Cu [Fm-3m], (111) surface, 8.4 Å film by PBE+D3 => WF 4.8 eV; vs lab value: work function 4.94 eV (single crystal, (111) face, clean surface)
hexagonal close-packed nickel(0001) slab, thickness t = 4.0 Å by EAM (force field) => surface energy per unit area 1.8 J/m^2; vs lab value: Ni (Fm-3m): mean surface energy 2.28 J/m² (crystal-vapor)
ordered NiGe0.5Si0.5(001) slab [#11], thickness t = 17.3 Å by LDA (remark: doubtful: it includes the strain energy of another functional's geometry) => surface energy per unit area 1.7 J/m^2
ordered GaTe0.25Se0.5S0.25 [#156], point defect Ge_Ga (site 3 of 4), substituted fraction x = 1/16 by PBE+D3(BJ) (remark: doubtful) => net magnetic moment of the simulation cell (spin only) 0.090 μB, maximum local spin moment 0.010 μB
nickel germanide, (100) surface slab, approximately 8 Å thick, with Si on the outermost Ge sites by GGA-PBE => WF 4.6 eV
Ni3Sn [Pmmn], (100) surface, 4.2 Å film by GGA-PBEsol => average nearest-neighbor distance 2.484 Å, vertical distance between the film's topmost and bottommost nuclei 2.586 Å, smallest interatomic separation 2.431 Å
TaV4Mo [#216], point defect Fe_V, substituted fraction x = 1/16 by GGA-PBE (remark: doubtful: the average over energy may be far from the value at the Fermi level itself, and can even change the other way) => N(E) within ~0.4 eV of EF 0.664 states/eV per atom
Ca2TeSe [P4/mmm], As substituting for Se (site 1 of 3), 1 in 8 by GGA-PBEsol => a-axis lattice constant 4.320 Å, unit cell dimension c 24.34 Å, average of the 6 shortest interatomic distances from the doping site 3.015 Å, per-atom volume change ΔV/V0 -0.006 %
L12 AgPt3 [#221] by r²SCAN => bulk modulus B0 224 GPa
SnSiO4 [Cmmm], (010) surface, 12.9 Å film by SevenNet-0 (machine-learned potential) => surface energy per unit area 1.1 J/m^2
In4GaAlAs5P [#8] by PET-OMAD-S (machine-learned potential) => polycrystalline longitudinal elastic wave velocity vl 4.370 km/s, transverse sound velocity vt of the polycrystalline aggregate 2.372 km/s, Debye temperature derived from elastic moduli 266.4 K
cubic silver(I) oxide(111) slab, thickness t = 8.1 Å by GGA-PBEsol => E_vac − E_VBM 5.1 eV
ordered Sn0.5Ge0.5(110) slab [#216], d_slab = 10.8 Å, hydrogen termination by LDA (remark: doubtful: it includes the strain energy of another functional's geometry) => E_surf with the bulk solid and H2 molecules as reference states 0.374 J/m^2
WMoTe4 [C2/m], sheet, 2 layers by optB88-vdW => E_vac − E_CBM 3.9 eV
AuIn2 [#129], neutral point defect O_i, calculated in a cell of 24 atoms by r²SCAN+rVV10 => N(E) within ~0.4 eV of EF 0.348 states/eV per atom
HfSi2N4 [#11] by HSE06@PBE => calculated Eg 3.6 eV